Calculated properties

Within r²SCAN+D3(BJ), the (10-11) surface of Cu2SnP2 [P-3m1] (11.8 Å film) is found to have a N(E) within ~0.2 eV of E_F of 0.396 states/eV per atom.
Within r2SCAN, the (110) surface of Ta2WMo [P4/mmm] (4.5 Å film) is found to have a N(E) within ~0.2 eV of E_F of 1.186 states/eV per atom.
TaCrN [P31m] was studied in HSE06, where its N(E) within ~0.2 eV of E_F equals 0.409 states/eV per atom.
EuCdSn(10-10) [P6_3mc] (8.5 Å thick layer) was studied in HSE06 (remark: doubtful), where its N(E) within ~0.2 eV of E_F equals 0.388 states/eV per atom.
Within r²SCAN+D3(BJ)-ATM+SOC, the (100) surface of Y6In5Ga [Cmmm] (7.8 Å film) is found to have a N(E) within ~0.2 eV of E_F of 1.025 states/eV per atom.
Within r²SCAN+SOC, AgInSn [R3m] is found to have a N(E) within ~0.2 eV of E_F of 0.406 states/eV per atom and a Fermi velocity averaged over the Fermi surface of 10.12 10⁵ m/s.
A (100) film of BaRuIrAs2 (about 8 Å thick, with Co for the outermost Ru) was studied in HSEsol, where its N(E) within ~0.2 eV of E_F equals 0.103 states/eV per atom, its spin polarization ratio near the Fermi energy equals 17.95 % and its largest local spin magnetic moment μ_spin equals 1.497 Bohr magnetons.
Within r2SCAN, RhGa4(110) [P-42_1c] (10.5 Å thick layer) is found to have a N(E) within ~0.2 eV of E_F of 0.273 states/eV per atom.
ScFeSi(100) [P4/nmm] (7.8 Å thick layer) was studied in HSE12s, where its N(E) within ~0.2 eV of E_F equals 0.394 states/eV per atom, its spin polarization ratio near the Fermi energy equals 5.48 % and its largest local spin magnetic moment μ_spin equals 2.838 Bohr magnetons.
Within EV93, SrSb2(110) [P2_1/m] (12.7 Å thick layer) is found to have a N(E) within ~0.2 eV of E_F of 0.470 states/eV per atom.
Within HSE06+D3(BJ), TaSiTe [P4/nmm] is found to have a N(E) within ~0.2 eV of E_F of 0.327 states/eV per atom.
Within HSE06, a (010) surface slab of Hf2ZrIn3 (thickness ≈ 13 Å, indexed as {110} in the underlying tetragonal cell, Sn substituted for the outermost In) (remark: doubtful) is found to have a N(E) within ~0.2 eV of E_F of 0.497 states/eV per atom.
Ru3Co2Cu(010) [Amm2] (5.2 Å thick layer) was studied in PBEsol, where its N(E) within ~0.2 eV of E_F equals 1.332 states/eV per atom, its spin polarization ratio near the Fermi energy equals -3.05 % and its largest local spin magnetic moment μ_spin equals 1.639 Bohr magnetons.
Within r2SCAN, a (010) surface slab of La3Au2As4 (≈8-Å-thick layer with the outermost As substituted by P, indices in the ordered crystal's lattice basis) is found to have a N(E) within ~0.2 eV of E_F of 0.243 states/eV per atom.
Within rVV10, a two-dimensional crystal of V2MoSe6 [C2/m] (2 layers thick) (remark: doubtful) is found to have a N(E) within ~0.2 eV of E_F of 0.382 states/eV per atom.
Within r2SCAN, Ti3Se(100) [I-4] (10.1 Å thick layer) is found to have a N(E) within ~0.2 eV of E_F of 1.031 states/eV per atom.
La2Ni3Si2(001) [C2/m] (11.9 Å thick layer) was studied in LDA, where its N(E) within ~0.2 eV of E_F equals 0.710 states/eV per atom.
The (11-20) surface of CaPtP [P-6m2] (10.0 Å film) was studied in r2SCAN (remark: doubtful), where its N(E) within ~0.2 eV of E_F equals 0.359 states/eV per atom.
ScHf2Zr3N6(010) [C2/m] (14.4 Å thick layer) was studied in PBEsol, where its N(E) within ~0.2 eV of E_F equals 0.364 states/eV per atom.
CaCu2Al2(100) [P4/nmm] (8.3 Å thick layer) was studied in r²SCAN+rVV10 (remark: doubtful), where its N(E) within ~0.2 eV of E_F equals 0.505 states/eV per atom.
Ti2V2C3 [C2/m] was studied in PBEsol, where its N(E) within ~0.2 eV of E_F equals 0.404 states/eV per atom.
Ca4Pd2Au(0001) [R-3m] (8.1 Å thick layer) was studied in HSE06, where its N(E) within ~0.2 eV of E_F equals 0.571 states/eV per atom.
A (100) surface slab of Zr2Ge (about 8 Å thick, with silicon in place of the outermost germanium) was studied in HSE06, where its N(E) within ~0.2 eV of E_F equals 0.844 states/eV per atom.
Within vdW-DF2, MoVTe4 [Cm] is found to have a N(E) within ~0.2 eV of E_F of 0.464 states/eV per atom.
Within r2SCAN, the (11-20) surface of NiCu3Al3 [R3m] (4.0 Å film) is found to have a N(E) within ~0.2 eV of E_F of 0.590 states/eV per atom.
Within r²SCAN+SOC, the (110) surface of SrCa2Au3 [P4/mmm] (10.3 Å film) is found to have a N(E) within ~0.2 eV of E_F of 0.661 states/eV per atom.
IrIn5(100) [I4/mcm] (7.1 Å thick layer) was studied in BEEF-vdW, where its N(E) within ~0.2 eV of E_F equals 0.487 states/eV per atom.
Within r2SCAN, the (11-20) surface of HfCuZn [P-6m2] (6.4 Å film) is found to have a N(E) within ~0.2 eV of E_F of 0.814 states/eV per atom.
Within HSE06, LaIr(10-10) [P6_3/mmc] (3.8 Å thick layer) is found to have a N(E) within ~0.2 eV of E_F of 0.596 states/eV per atom.
Within HSE06, Mg5Rh6Sn(010) [Cmmm] (6.6 Å thick layer) (remark: doubtful) is found to have a N(E) within ~0.2 eV of E_F of 0.396 states/eV per atom.
The (100) surface of SrAg2GaS4 [I-42m] (10.1 Å film) was studied in r2SCAN (remark: doubtful: the cells may differ in a second way, such as a distortion that only some of them made, so their differences needn't come from the stated change), where its N(E) within ~0.2 eV of E_F equals 0.420 states/eV per atom.
The (110) surface of Ru2NiAl3 [P4/mmm] (4.2 Å film) was studied in PBEsol, where its N(E) within ~0.2 eV of E_F equals 1.133 states/eV per atom.